First-principles data

Calculations on Na2Be2AsP (Imma) with LDA (VWN) (remark: doubtful: it includes the strain energy of another functional's geometry) yield a mixing energy relative to NaBeP and NaBeAs in the P4/nmm structure of 0.963 meV atom⁻¹.